Computed values

Calculations on Au2AgNa3Se3 (space group C2/m) with r2SCANh yield a total magnetic moment per atom of 0.00 Bohr magnetons per atom.
Calculations on BiInCo2Nb2 (space group I-42d) with r2SCAN+rVV10 yield a G of 74 GPa and a Young's modulus (Y) of 192 GPa.
Experimentally, AlN (P63mc) has a band gap of 6.0 eV (wurtzite, 300 K). With evGW0, we obtain for aluminum nitride a computed Eg of 6.60 eV.
Calculations on Ta4SrLi3O12 (space group Im-3) with r2SCAN+rVV10 yield a compression modulus of 152 GPa.
With Boltzmann equation in r2SCAN, we obtain for Ni2W(CN)8 (space group I4/mcm) a wave-like tunneling fraction of the lattice thermal conductivity at 300 K from the Boltzmann transport equation with r2SCAN of 16.43 %, a ratio of maximum to minimum directional lattice thermal conductivity at 300 K from the Boltzmann transport equation with the r2SCAN functional of 1.37, a lattice contribution to the thermal conductivity along the least conducting axis at 300 K, calculated by solving the BTE with the r²SCAN functional of 2.28 W m⁻¹ K⁻¹, a mean phonon Γ/ω at 300 K (r2SCAN BTE) of 2.71 % and a r²SCAN-calculated mean κph at 300 K of 2.6 W m⁻¹ K⁻¹.
Calculations on Mo2ScO6 (space group P21) with r2SCAN+U yield a total magnetic moment per atom of 0.00 Bohr magnetons per atom.
Calculations on CuCsPTeSe2 (space group P21/c) with DFT-r2SCAN yield a formation enthalpy of -0.55 eV/atom.
With HSE06+D3, we obtain for (NO)(BF4) (space group Pnma) a computed Eg of 4.95 eV.
With GLLB-SC, we obtain for SrPtH4 (space group C2/c) a computed offset of the lowest direct bandgap above the fundamental bandgap with the GLLB-SC functional of 0.30 eV.
Measurements on Sc2O3 (cubic, Ia-3) find a formation enthalpy of -1908 kJ/mol (298 K). With PBE0, we obtain for scandium(III) oxide (space group C2/m) a formation enthalpy of -3.67 eV/atom.
Calculations on AlBe9Co2 (space group P-4m2) (spin-orbit: if heavy) with DFT-r2SCAN yield an electrical resistivity of a square nanowire 8 nm wide at 300 K (r2SCAN, with any SOC correction) of 35.8 μΩ cm.
With HSE06+D3, we obtain for AlInAgLiSe4 (space group I-4) a computed Eg of 2.50 eV.
With rev-vdW-DF2, we obtain for Ca2SbI (space group R3m) a crystallographic density Dx of 3.92 g/cc and a decomposition energy ΔEd (compound minus competing phases) of 80 meV per atom.
Calculations on Nb4Sr3O8Te (space group P21/m) with DFT-PBEsol yield a G of 56 GPa and a Young's modulus (Y) of 145 GPa.
With DFT-HSE06, we obtain for Co4Rh2O9 (space group P-3c1) (temperature: 300) a κL along c at 300 K (HSE06, phonon BTE) of 60.65 W m⁻¹ K⁻¹.
Calculations on the (110) surface plane of ZrBiYO4Cl2 (space group I4mm) with r2SCAN+rVV10 yield a surface energy per unit area of 1.10 J m⁻².
Calculations on the (111) surface plane of chalcopyrite copper indium sulfide with DFT-r2SCAN (remark: may be polar) yield a surface energy per unit area of 0.63 J m⁻².
Calculations on Sn2GaGe2 (space group I41/amd) with r2SCAN+rVV10 yield a crystallographic density Dx of 5.53 g/cc, a decomposition energy ΔEd (compound minus competing phases) of 79 meV per atom, a cohesive energy Ec of 3.54 eV/atom and a N(EF) of 0.35 per eV per atom.
With DFT-r2SCAN, we obtain for the (21-30) surface of InGa3N4 (space group P63mc) a surface energy per unit area of 1.75 J m⁻².
With r2SCAN+U, we obtain for CuRbO2 (space group Cmcm) a G of 16 GPa and a Young's modulus (Y) of 42 GPa.
Calculations on Cs2SiTe3 (space group C2/m) with r2SCAN+rVV10 yield an atomic volume of 43.6 Å³ per atom.
Calculations on AgK4Te3 (space group I4/mcm) with DFT-HSE06 yield a computed Eg of 0.00 eV.
With Boltzmann equation in r2SCAN+rVV10, we obtain for Se2S (space group C2) (remark: relaxed again to a volume 9% smaller than its try's) a wave-like tunneling fraction of the lattice thermal conductivity at 300 K from the Boltzmann transport equation with r2SCAN of 14.81 %, a ratio of maximum to minimum directional lattice thermal conductivity at 300 K from the Boltzmann transport equation with the r2SCAN functional of 4.30, a lattice contribution to the thermal conductivity along the least conducting axis at 300 K, calculated by solving the BTE with the r²SCAN functional of 0.52 W m⁻¹ K⁻¹, a mean phonon Γ/ω at 300 K (r2SCAN BTE) of 4.02 % and an average lattice thermal conductivity at 300 K from the Boltzmann transport equation with r2SCAN of 1.11 W m⁻¹ K⁻¹.
Calculations on Zn12CaLi (space group Fm-3c) with DFT (LDA) yield an atomic volume of 14.4 Å³ per atom.